DFT-PBEsol predicts that monoclinic intermetallic RhCoAu2 in C2/m, No. 12 has an Au-site bond length averaged over the 12 nearest neighbours of 2.752 Å. DFT-PBE predicts that monoclinic intermetallic PdAg3Au2Sn2 in Pm, No. 6 has an Au-site bond length averaged over the 12 nearest neighbours of 2.996 Å.